Relaxed structures from a DFT study of an O vacancy holding one H in amorphous In-Hf-Zn oxide (In:Hf:Zn = 3:1:2)

They can include metastable forms and reference structures, such as a clean host or a free molecule. Learned potentials proposed many of the starting structures, and made any amorphous part.

A periodic cell (HHf10In30O84Zn20, charge +1), relaxed in HSE06:
145
Lattice="12.2033 0 0 0 12.2033 0 0 0 12.2033" pbc="T T T"
O 6.538 8.41 0.444
O 7.846 1.766 0.499
In 10.033 5.456 0.542
O 11.556 10.793 0.523
Zn 2.901 2.599 0.703
O 3.012 5.072 0.904
O 2.054 11.822 1.127
O 1.442 8.383 1.204
In 11.878 2.801 1.298
Hf 0.994 6.013 1.33
O 8.263 6.303 1.307
In 4.963 9.137 1.445
In 6.587 0.355 1.488
O 7.856 10.812 1.486
O 5.476 2.196 1.642
O 11.383 6.907 1.579
In 8.291 8.495 1.606
O 5.795 5.597 1.69
In 11.699 9.067 1.731
Zn 7.285 3.142 1.851
O 10.227 3.959 2.073
H 9.353 3.553 2.239
O 5.166 11.031 2.314
O 0.489 4.41 2.55
O 2.66 2.213 2.552
Hf 4.024 5.793 2.646
O 12.088 1.24 2.653
O 4.101 7.9 2.818
O 9.866 9.217 2.82
Zn 2.245 8.782 2.913
In 1.991 0.276 3.072
O 2.051 6.448 3.096
Hf 7.374 5.816 3.226
In 8.787 11.184 3.261
O 7.553 0.861 3.363
Zn 4.491 2.222 3.371
O 7.357 7.836 3.408
Zn 1.821 3.568 3.74
O 0.258 8.756 3.778
O 3.705 4.243 3.946
O 2.92 10.323 3.899
O 9.316 5.946 4.075
O 5.5 5.997 4.161
O 9.804 2.521 4.335
In 10.934 4.424 4.256
In 10.505 7.722 4.255
Hf 4.898 10.992 4.304
O 3.854 0.529 4.35
Hf 11.431 1.153 4.544
Hf 7.751 2.425 4.575
O 7.255 10.668 4.579
O 10.185 11.753 4.595
Zn 1.19 7.135 4.736
O 0.918 12.175 4.816
O 0.337 3.002 4.882
O 5.634 2.538 5.013
O 7.293 4.458 5.037
Zn 4.082 7.643 5.107
O 11.772 6.266 5.205
In 7.294 8.667 5.342
O 5.125 9.214 5.384
Hf 5.145 4.477 5.482
In 1.652 10.368 5.647
O 9.495 8.756 5.758
O 2.279 8.256 5.935
Zn 10.503 10.486 6.079
O 5.583 11.855 6.148
O 3.915 6.065 6.262
O 8.143 1.717 6.408
O 10.274 4.301 6.405
In 4.027 1.008 6.536
O 2.997 2.8 6.526
In 7.722 11.781 6.451
In 8.443 5.371 6.601
O 7.071 6.927 6.557
O 11.422 1.355 6.714
O 0.005 10.099 6.849
In 0.889 2.636 6.944
O 3.093 11.18 7.001
Zn 9.921 2.548 7.11
O 1.169 4.67 7.26
In 11.615 5.755 7.331
O 7.33 9.711 7.271
In 5.2 10.122 7.405
O 9.542 11.434 7.479
Zn 5.444 6.606 7.577
O 5.293 4.486 7.651
Zn 9.018 8.37 7.667
In 3.116 4.443 7.933
O 9.646 6.527 7.934
In 2.538 7.714 7.956
O 8.008 4.093 8.293
O 4.687 8.257 8.267
Zn 10.908 0.376 8.45
Zn 7.796 1.987 8.429
O 0.379 7.372 8.378
O 7.157 0.098 8.48
O 4.152 1.269 8.619
In 12.131 9.482 8.78
Zn 2.791 11.141 8.945
O 0.887 2.02 8.98
Zn 8.321 10.753 8.999
O 9.695 1.883 9.108
O 3.242 6.167 9.093
O 9.879 9.238 9.272
O 2.087 9.295 9.318
Zn 6.287 4.153 9.358
O 11.441 4.857 9.362
O 4.734 10.756 9.373
In 9.238 5.112 9.682
In 5.644 0.47 9.807
O 11.696 11.407 9.812
Zn 2.715 1.761 9.85
O 2.589 3.877 10.07
O 6.793 2.285 10.181
O 7.461 6.327 10.236
O 7.22 9.449 10.173
In 5.22 8.892 10.302
In 0.445 3.488 10.396
In 12 6.701 10.353
Zn 8.601 7.969 10.506
O 2.212 12.005 10.574
O 12.077 8.817 10.874
O 8.983 11.754 10.883
Hf 3.433 5.514 11.026
O 10.055 6.602 10.985
O 5.31 4.529 11.088
Hf 10.45 10.33 11.108
Hf 9.146 1.815 11.163
O 4.59 7.154 11.279
O 9.267 3.842 11.371
O 1.632 6.629 11.43
In 1.94 8.809 11.422
O 3.974 1.692 11.54
Zn 7.521 10.589 11.74
In 0.519 0.197 11.833
Zn 5.649 2.705 11.837
O 5.83 11.809 11.791
O 10.927 1.512 11.971
O 1.173 2.266 12.05
In 6.462 6.252 12.036
O 3.809 9.671 11.952
O 9.31 9.028 12.087
In 3.695 11.819 12.084
O 12.094 4.718 12.174
